First-principles data

r²SCAN+rVV10 gives SiH3(NiPr2) on hydroxyl-covered monoclinic HfO2 (-111) with μ1-OH, bridging OH and H2O densities of 2.3, 2.3 and 2.3 nm⁻², respectively (undissociated, 0.76 molecules/nm²) a shortest bond from adsorbate H to surface Hf of 2.26 Å, a largest change in Si-H bond length on adsorption of 0.032 Å and a largest change in Si-N bond length on adsorption of -0.011 Å.